HSE06 predicts that Y on Hf's site next to interstitial H in monoclinic HfO2 (P21/c) (net spin 0 μB at charge 0 and 1 μB at charge -1) (remark: one charge is never the lowest (negative U); the host also self-traps holes; such values missed their lab check) has an emission FWHM at 0 K for hole capture in charge state -1 of 0.54 eV.